amorphous 3:2:1 indium-gallium-zinc oxide, O atom (bonded to 3 In; 2.97 Å from the defect) at an O vacancy (charge +2; the missing O was bonded to 3 In and 1 Zn; nearest metals In at 2.3 Å, In at 2.3 Å, Zn at 2.5 Å, In at 2.5 Å and Ga at 3.4 Å) by LAK on r2SCAN geometries (remark: such values missed their lab check; a learned potential made the glass; includes a lasting rearrangement of the glass; the sign means little, as η is near 1) => quadrupole coupling C_Q of ¹⁷O -3.63 MHz
hydroxylated (0001) surface of wurtzite ZnO with 5.6 bridging OH groups per nm², surface O atom (bonded to Mo of the adsorbate; 0.6 Å above the adsorbate-free surface's top heavy atom) beside intact adsorbed MoF6, at a coverage of 0.92/nm² by r2SCAN ΔSCF on r2SCAN+rVV10 geometries (remark: its lab check passed, but had no case like this; the slab has an unscreened polarization field; partly dissociated, with a bond stretched by over 18%; a bond of the surface opens; less sure, as electrons probably drifted into a level that the hole pulls down) => final-state (screening) part of the O 1s shift (relative to the substrate's own line) 0.09 eV
β-gallium(III) oxide, F–vacancy defect pair (FO–VGa), CN(Ga site) = 4 O at 1.84 Å on average, CN(O site) = 3 Ga at 1.91 Å on average, total moment 3 μ_B in the +1 charge state and 2 μ_B in the 0 charge state, using the metastable structure of the +1 charge state by DD-r2SCAN (remark: the host also self-traps holes; such values missed their lab check) => vertical emission energy if radiative (hole capture at charge 0) 0.06 eV, vertical photoionization energy (hole release from charge +1) 2.86 eV
reaction Hf(N(CH3)2)3(NH2)(Cp)* + H* → Hf(N(CH3)2)2(NH2)(Cp)* + HN(CH3)2* on Hf/N-terminated HfN(100) by RPBE//rev-vdW-DF2 (remark: this method puts whole depositions too far uphill) => reaction energy (each species adsorbed separately) -0.46 eV
amorphous InGaZnO4 with no terminating surface groups, reaction WF6 → WF5* + F* (dissociative adsorption), cell area 1.16 nm² by r2SCAN+rVV10 (remark: one patch of a glass that a learned potential made; other bonds change too; so low a frequency is only rough) => lower bound on the transition state's imaginary frequency 29 cm-1
ZrO2:(Sc,H) in the polar Pca2₁ phase, 6.25% cation-site Sc and 3.12% anion-site H, zero external stress, single Zr30Sc2O62H2 SQS cell, concerted ferroelectric switching by O migration across the cation layers via Pbcm by LDA (remark: not checked against measurements) => switching barrier 124.7 meV per formula unit, energy of the reversed state relative to the start, with the dopants left in place -0.1 meV per formula unit, spontaneous polarization (half the charge switched along c) 65.2 μC/cm²
YAG (Y3Al5O12) in Ia-3d, Sr on Al's site, on the 16a site with 6 O neighbours at a mean 1.92 Å by HSE06 (remark: the host's gap may be too narrow; not checked against measurements) => transition level above valence band (+1/-1) 0.88 eV, transition level below conduction band (+1/-1) 5.40 eV
amorphous 1:4:1 indium-gallium-zinc oxide, Ga atom (bonded to 4 O and 1 H; to 5 O without the defect; 1.90 Å from the defect) at an O vacancy holding two H (charge +2; as one H on metal and a hydroxyl; the missing O was bonded to 2 Ga and 1 Zn; nearest metals Ga at 1.8 Å, Ga at 1.9 Å, Zn at 2.6 Å, Ga at 2.9 Å and Ga at 3.7 Å) by r2SCAN (remark: such values missed their lab check; a learned potential made the glass) => quadrupole coupling C_Q of ⁷¹Ga 24.2 MHz, field-gradient asymmetry η 0.78
O vacancy with 2 N in place of 2 O beside it near the interface of monoclinic HfO2(001) on amorphous SiO2, z = 0.7 Å into m-HfO2, with z = 0 at interface 1 by HISS (remark: one site in one model; the defect moves or rebonds away from this site; includes a wider rearrangement of the stack; the same calculation in HSE06 missed its lab check) => transition level above valence band of monoclinic HfO2 (-1/-2) 5.62 eV
monoclinic P21/c ZrO2 with uncompensated V_O on 3.12% of the O sites, coherent with the polar phase's (001) plane at +2% biaxial strain, in its own energetically preferred orientation, Zr32O62 simulation cell by HSE06 on r2SCAN+rVV10 geometries (remark: not checked against measurements) => highest filled level relative to the polar Pca21 film's (aligned at the anions) 0.57 eV, lowest empty level relative to the polar Pca21 film's (aligned at the anions) 0.02 eV
silicon-I, C–In defect pair (CSi–InSi), charge 0, spin 1/2, about Cs symmetry, nucleus: Si with 3 Si at 2.32 to 2.34 Å and 1 In at 2.61 Å, with the most spin, mean of 2 alike by r2SCAN on HSE06 geometries (remark: the cell is far too small for this state) => net spin on the atom (in its Voronoi cell) 0.067 electrons
amorphous 1:3:2 indium-gallium-zinc oxide, Zn atom (bonded to 4 O; 3.01 Å from the defect) at interstitial H (charge +1; as a hydroxyl; nearest metals Ga at 2.4 Å, Zn at 2.6 Å, Ga at 2.7 Å, Ga at 2.9 Å and Zn at 3.0 Å) by HSE06 on r2SCAN geometries (remark: such values missed their lab check; a learned potential made the glass) => quadrupole coupling C_Q of ⁶⁷Zn 17.1 MHz